DFT-r2SCAN run on Y2MgIr4Si3 (P-4m2) finished: mean atoms-in-molecules (AIM) basin volume for Y = 14.5 Å^3, mean atoms-in-molecules (AIM) basin volume for Mg = 5.2 Å^3, mean atoms-in-molecules (AIM) basin volume for Ir = 25.2 Å^3, mean atoms-in-molecules (AIM) basin volume for Si = 11.9 Å^3